DFT results

When a free-standing (110) film of 6 cation layers cut from tetragonal (P42/nmc) Hf0.5Zr0.5O2 (indexed on a 3.6 × 3.6 × 5.2 Å cell, Hf and Zr in alternate planes, with 1 × (3 O replaced by 2 N) on each face per 26 Å² cell) is calculated with r2SCAN+rVV10 (remark: not checked against measurements; the film left that phase as it relaxed, and what it became depends on the search), the average bond distance in metal layer 1 counting from the face with the higher vacuum energy is 2.088 Å, the average bond distance in metal layer 2 counting from the face with the higher vacuum energy is 2.126 Å, the average bond distance in metal layer 3 counting from the face with the higher vacuum energy is 2.136 Å, the average bond distance in metal layer 4 counting from the face with the higher vacuum energy is 2.136 Å, the average bond distance in metal layer 5 counting from the face with the higher vacuum energy is 2.126 Å and the average bond distance in metal layer 6 counting from the face with the higher vacuum energy is 2.088 Å.

We ran r2SCAN+rVV10 on a slab model of the antipolar orthorhombic Pbca ZrO2 (100) surface (free-standing, 6 cation layers) (orientation given for a 10.1 × 5.3 × 5.1 Å bulk cell, each surface carrying 1 adsorbed H2O per 27 Å²) (remark: not checked against measurements) and found that its average bond length d_avg in cation layer 1 from the surface (mean of both sides of the slab) is 2.114 Å, its average bond length d_avg in cation layer 2 from the surface (mean of both sides of the slab) is 2.149 Å and its average bond length d_avg in cation layer 3 from the surface (mean of both sides of the slab) is 2.151 Å.

We ran r2SCAN+rVV10 on an isolated slab with 4 metal-atom layers built from bulk ferroelectric Pca21 HfO2 in the (001) orientation (polar axis ∥ c, double-sided H2O adsorption at 2 per 26 Å² per face) (remark: not checked against measurements; it may have no barrier to the lower form; only metastable) and found that its average bond length d_avg in cation layer 1 counted from the face on the positive side of the polarization is 2.123 Å, its average bond length d_avg in cation layer 2 counted from the face on the positive side of the polarization is 2.123 Å, its average bond length d_avg in cation layer 3 counted from the face on the positive side of the polarization is 2.114 Å and its average bond length d_avg in cation layer 4 counted from the face on the positive side of the polarization is 2.120 Å.